First-principles data

[rev-vdW-DF2] the reaction BH2F* → BH2* + F* on W(110): B–F distance in the transition state, breaking bond = 1.92 angstrom, rigid-slab imaginary frequency at the first-order saddle point, given as a positive number = 353 cm^-1, Bader charge on the adsorbate in the transition state (net) = -1.05 e, ΔE_ZPE‡ for the forward reaction = -0.04 eV
[rev-vdW-DF2] BH2F(a) → BH2(a) + F(a) on the Mo(110) facet: B–F distance in the transition state, breaking bond = 1.97 angstrom, rigid-slab imaginary frequency at the first-order saddle point, given as a positive number = 358 cm^-1, Bader charge on the adsorbate in the transition state (net) = -1.03 e, ΔE_ZPE‡ for the forward reaction = -0.05 eV
[rev-vdW-DF2] the reaction BF2* → BF* + F* on Ir(211): B–F distance in the transition state, breaking bond = 2.07 angstrom, rigid-slab imaginary frequency at the first-order saddle point, given as a positive number = 290 cm^-1, Bader charge on the adsorbate in the transition state (net) = -0.21 e, ΔE_ZPE‡ for the forward reaction = -0.04 eV
[rev-vdW-DF2] BF(a) + H(a) → HF(a) + B(a) on Rh(111): B–F distance in the transition state, breaking bond = 1.69 angstrom, F-H bond length in the transition state (forming bond) = 1.03 angstrom, rigid-slab imaginary frequency at the first-order saddle point, given as a positive number = 359 cm^-1, Bader charge on the adsorbate in the transition state (net) = 0.47 e, ΔE_ZPE‡ for the forward reaction = -0.02 eV